DFT results

formula	system	method	shortest nonbonded distance from adsorbate C to surface H [Å]
hexafluorobutadiene adsorbed on 4H-SiC(0001), with one H on each top Si atom	coverage 1.02 × 10¹⁴ cm⁻², molecular state	r2SCAN+rVV10	2.87